Calculated properties

Ge<sub>3</sub>PPt<sub>4</sub>Sr<sub>2</sub> (space group P-4m2, #115)
functional: DFT (r2SCAN)
real relative permittivity (n² − k²) at 633 nm: -7.7
imaginary dielectric function ε<sub>2</sub>(633 nm): 13

LaNiSi<sub>3</sub> (space group Cmmm, #65)
functional: DFT (r2SCAN)
real relative permittivity (n² − k²) at 633 nm: 2.4
imaginary dielectric function ε<sub>2</sub>(633 nm): 21

CaRh<sub>2</sub>Ta (space group P4/mmm, #123)
functional: DFT (r2SCAN)
real relative permittivity (n² − k²) at 633 nm: 6.2
imaginary dielectric function ε<sub>2</sub>(633 nm): 13

Mg<sub>2</sub>Pt<sub>3</sub>Si<sub>2</sub> (space group R3m, #160)
functional: DFT (r2SCAN)
real relative permittivity (n² − k²) at 633 nm: -6.5
imaginary dielectric function ε<sub>2</sub>(633 nm): 15